Simulation summary

compound & system & method & remark & energy of the segregated solute minus that of the solute on a substitutional site in bulk Ru [eV] \\
\hline
Cr at the symmetric [1-210] tilt grain boundary with (10-11) boundary plane in hcp Ru & solute on the Ru site 1.9 Å away from the interface plane, boundary area of 0.66 nm² per solute atom & r²SCAN & this method missed its lab check & -0.02 \\